r²SCAN gives orthorhombic Zn$_{2}$LaCa$_{2}$ (Cmcm) (remark: metallic, and in good metals electrons carry most of the heat) a bulk-to-shear modulus ratio of 1.76, a longitudinal acoustic velocity of 3.65 km s⁻¹, a transverse elastic wave velocity v$_{t}$ of 2.08 km s⁻¹, an average elastic wave velocity v$_{m}$ of 2.31 km s⁻¹, a Debye temp. of 225 K and a κ$_{min}$ of 0.47 W/mK.
r²SCAN gives tetragonal Ga$_{2}$AgMg$_{2}$ (P4/mbm) (remark: metallic, and in good metals electrons carry most of the heat) a bulk-to-shear modulus ratio of 2.41, a longitudinal acoustic velocity of 4.40 km s⁻¹, a transverse elastic wave velocity v$_{t}$ of 2.27 km s⁻¹, an average elastic wave velocity v$_{m}$ of 2.55 km s⁻¹, a Debye temp. of 285 K and a κ$_{min}$ of 0.70 W/mK.
r²SCAN+rVV10 gives triclinic C$_{9}$H$_{14}$ClNO$_{4}$S$_{2}$ (P$\bar{1}$) a bulk-to-shear modulus ratio of 1.70, a longitudinal acoustic velocity of 3.74 km s⁻¹, a transverse elastic wave velocity v$_{t}$ of 2.14 km s⁻¹, an average elastic wave velocity v$_{m}$ of 2.38 km s⁻¹, a Debye temp. of 334 K and a κ$_{min}$ of 0.99 W/mK.
r²SCAN predicts that BaMg2In (Cmcm) (remark: metallic, and in good metals electrons carry most of the heat) has a bulk-to-shear modulus ratio of 1.65, a longitudinal acoustic velocity of 3.73 km s⁻¹, a transverse elastic wave velocity v$_{t}$ of 2.16 km s⁻¹, an average elastic wave velocity v$_{m}$ of 2.39 km s⁻¹, a Debye temp. of 224 K and a κ$_{min}$ of 0.44 W/mK.
r²SCAN+rVV10 predicts that monoclinic CaNTe (P2$_{1}$/c) has a bulk-to-shear modulus ratio of 1.64, a longitudinal acoustic velocity of 3.62 km s⁻¹, a transverse elastic wave velocity v$_{t}$ of 2.10 km s⁻¹, an average elastic wave velocity v$_{m}$ of 2.33 km s⁻¹, a Debye temp. of 224 K and a κ$_{min}$ of 0.46 W/mK.
r²SCAN predicts that tetragonal In$_{2}$AuY$_{3}$ (P4/mmm) (remark: metallic, and in good metals electrons carry most of the heat) has a bulk-to-shear modulus ratio of 2.20, a longitudinal acoustic velocity of 3.86 km s⁻¹, a transverse elastic wave velocity v$_{t}$ of 2.05 km s⁻¹, an average elastic wave velocity v$_{m}$ of 2.29 km s⁻¹, a Debye temp. of 232 K and a κ$_{min}$ of 0.51 W/mK.
r²SCAN gives cubic Tl$_{18}$MgNa$_{14}$K$_{6}$ (Pm$\bar{3}$) a bulk-to-shear modulus ratio of 1.33, a longitudinal acoustic velocity of 2.53 km s⁻¹, a transverse elastic wave velocity v$_{t}$ of 1.55 km s⁻¹, an average elastic wave velocity v$_{m}$ of 1.71 km s⁻¹, a Debye temp. of 163 K and a κ$_{min}$ of 0.32 W/mK.
r²SCAN gives orthorhombic Ru$_{5}$VNb$_{2}$ (Pbam) (remark: metallic, and in good metals electrons carry most of the heat) a bulk-to-shear modulus ratio of 2.31, a longitudinal acoustic velocity of 6.34 km s⁻¹, a transverse elastic wave velocity v$_{t}$ of 3.33 km s⁻¹, an average elastic wave velocity v$_{m}$ of 3.72 km s⁻¹, a Debye temp. of 453 K and a κ$_{min}$ of 1.2 W/mK.
r²SCAN predicts that tetragonal SnAl$_{4}$Au$_{3}$Sr$_{2}$ (P$\bar{4}$m2) (remark: metallic, and in good metals electrons carry most of the heat) has a bulk-to-shear modulus ratio of 2.44, a longitudinal acoustic velocity of 3.97 km s⁻¹, a transverse elastic wave velocity v$_{t}$ of 2.04 km s⁻¹, an average elastic wave velocity v$_{m}$ of 2.29 km s⁻¹, a Debye temp. of 244 K and a κ$_{min}$ of 0.57 W/mK.
r²SCAN predicts that NaCaBeSi2O6F (P212121) has a bulk-to-shear modulus ratio of 1.78, a longitudinal acoustic velocity of 7.74 km s⁻¹, a transverse elastic wave velocity v$_{t}$ of 4.38 km s⁻¹, an average elastic wave velocity v$_{m}$ of 4.88 km s⁻¹, a Debye temp. of 647 K and a κ$_{min}$ of 1.8 W/mK.
r²SCAN gives BaCoRuGe2 (I-4m2) (remark: metallic, and in good metals electrons carry most of the heat) a bulk-to-shear modulus ratio of 1.52, a longitudinal acoustic velocity of 4.13 km s⁻¹, a transverse elastic wave velocity v$_{t}$ of 2.45 km s⁻¹, an average elastic wave velocity v$_{m}$ of 2.71 km s⁻¹, a Debye temp. of 295 K and a κ$_{min}$ of 0.67 W/mK.
r²SCAN predicts that Pt5P2 (C2/c) (remark: metallic, and in good metals electrons carry most of the heat) has a bulk-to-shear modulus ratio of 3.33, a longitudinal acoustic velocity of 4.36 km s⁻¹, a transverse elastic wave velocity v$_{t}$ of 2.02 km s⁻¹, an average elastic wave velocity v$_{m}$ of 2.27 km s⁻¹, a Debye temp. of 272 K and a κ$_{min}$ of 0.75 W/mK.